CdSiN2(010) surface in No. 33, film 6.7 angstroms in thickness by r2SCAN+SOC => theoretical Eg 1.79 eV
AlB2P2As in No. 119 by PBEsol+D3(BJ) => theoretical Eg 0.53 eV
Ag4Mg2Sr, thin (100)-oriented layer, roughly 11 angstroms thick, using the ordered phase's crystallographic axes by HSE => theoretical Eg 0.00 eV
BiSeCl in P21/m by r2SCAN+D3(BJ) => theoretical Eg 1.41 eV
dicopper tin trisulfide in No. 8 by HSE (remark: doubtful) => theoretical Eg 0.54 eV
CaScZnGa in F-43m, (110) surface, 4.9 Å film by r²SCAN => theoretical Eg 0.00 eV
CsCaSbBr6 in P312 by r2SCAN+SOC => theoretical Eg 3.11 eV
PtMg2S4 in No. 74 by GGA-PBEsol => theoretical Eg 0.00 eV
AuCa2Ge2 in No. 12 by HSE => theoretical Eg 0.00 eV
Sc4KCs3Te8 in No. 44 by r²SCAN => theoretical Eg 1.20 eV
AuCo8(001) surface in No. 139, film 3.5 angstroms in thickness by HISS => theoretical Eg 0.00 eV
dirhodium trioxide(II) by HSE => theoretical Eg 2.59 eV [experimental value: Rh2O3 (I, R-3c): band gap 1.4 eV]